Computed values

Compound & Case & Theory & Remark & Result \\
\hline
(101) face of alpha-cristobalite SiO2 carrying 4.9 hydroxyls per square nanometre as single silanols & C atom (in a molecule with no bond to the surface; bonded to 3 C and Ru; one of 3 alike) of intact adsorbed (2,4-dimethylpentadienyl)(ethylcyclopentadienyl)ruthenium, θ = 0.61 nm⁻² & PBEsol ΔSCF on r²SCAN+rVV10 geometries & its lab check passed, but had no case like this & carbon 1s ionisation energy referred to the adsorbate-free surface's vacuum level after calibration against a single measured line 290.52 eV \\
uncovered, distorted (100) face of TaN in its cubic phase & C atom (in C5H7O; bonded to 3 H and C; one of 2 alike) of reacted acetylacetone (enol) (split into C5H7O (on Ta) and OH (on Ta)), θ = 0.65 nm⁻² & r²SCAN ΔSCF on r²SCAN+rVV10 geometries & its lab check passed, but had no case like this; the thin slab distorts; the surface is metastable, as it has a lower form; the slab is probably too thin, so it may be 0.4 eV off; other products may be lower & C 1s core-electron binding energy (CEBE) from EF on a scale anchored to one measured line 284.79 eV \\
H/Si(100)-(2×1) (1 ML, one H per dimer atom) & C atom (in C5H13AlO; bonded to 3 H and Al; one of 2 alike) of reacted AlMe2(OiPr) (inserted into a surface Si-Si bond), θ = 0.85 nm⁻² & PBEsol ΔSCF on r²SCAN+rVV10 geometries & its lab check passed, but had no case like this; other products may be lower & carbon 1s ionisation energy referred to the adsorbate-free surface's vacuum level after calibration against a single measured line 287.98 eV \\
bare (110)-oriented molybdenum surface & C atom (in C8H13Pt; bonded to H and 2 C, and to 3 Mo of the surface; one of 2 alike) of the adsorbed product of the step Pt(MeCp)Me3 → Pt(MeCp)Me2* + Me*, θ = 0.89 nm⁻² & RPBE ΔSCF on r²SCAN+rVV10 geometries & its lab check passed, but had no case like this; the product may have lower forms & C 1s core-electron binding energy (CEBE) from EF on a scale anchored to one measured line 284.37 eV \\